{"compound": "Rb2CdGeTe4", "space_group": "I-42m", "method": "r2SCAN+rVV10", "elastic shear modulus [GPa]": 12, "elastic modulus (E) [GPa]": 29}
{"compound": "MnIn2I8", "space_group": "C2/c", "method": "r2SCAN+U+rVV10", "elastic shear modulus [GPa]": 6, "elastic modulus (E) [GPa]": 16}
{"compound": "Ta2Co", "space_group": "I4/mcm", "lab value": "band gap = 0 eV (C16, a metal, no gap)", "method": "PBEsol+DMFT at 600 K with a fixed double counting, paramagnetic", "band gap of the paramagnetic state from DMFT [eV]": 0.0, "correlation-induced mass enhancement calculated with DMFT": 1.10, "electronic specific heat coefficient γ per formula unit from dynamical mean-field theory [mJ/(mol K²)]": 5.9, "largest single-axis instantaneous local moment from dynamical mean-field theory [μB]": 1.43, "largest dynamically screened local magnetic moment along a single axis in the paramagnetic phase (DMFT) [μB]": 0.10}
{"compound": "Ti3ZnO", "space_group": "Cmcm", "method": "DFT (r2SCAN)", "formation energy per atom [eV atom⁻¹]": -1.30}
{"compound": "SrV4O9", "space_group": "P4/n", "method": "r2SCAN+U", "compression modulus [GPa]": 55}
{"compound": "L12 CoNi3", "method": "DFT (r2SCAN)", "volume [Å³/atom]": 10.7}
{"compound": "MgCuAs", "space_group": "P4/nmm", "method": "the relaxation of a second structure type (r2SCAN)", "calculated E_g^KS(half-Heusler) − E_g^KS(initial phase) [eV]": -0.11, "volume change on transformation to the half-Heusler structure [%]": 2.9}
{"compound": "Li2BeGeS4", "space_group": "I-42m", "method": "DFT (r2SCAN)", "net magnetization [μ_B/atom]": 0.00}
{"compound": "PtAs2", "space_group": "C2/c", "system": "(201) surface", "method": "DFT (r2SCAN)", "surface energy per unit area [J/m^2]": 1.01}
{"compound": "HgGeS", "space_group": "P21/m", "method": "G0W0 with spin-orbit coupling", "calculated band-gap energy [eV]": 0.75}
{"compound": "MnCo5Al4", "space_group": "P4/mmm", "method": "r2SCAN+DMFT at 600 K with a fixed double counting", "spectral weight on magnetic ions normalised to the total at the poorer edge of the DMFT energy gap, assigned 0 if there is no gap or a broad band sets it [%]": 0.00, "site-averaged persistent magnetic moment μ_Mn in DMFT [μB]": 3.33}
{"compound": "Co2P5O16", "space_group": "P2/c", "method": "r2SCAN+U", "remark": "the magnetic order is undecided", "net magnetization [μ_B/atom]": 0.04}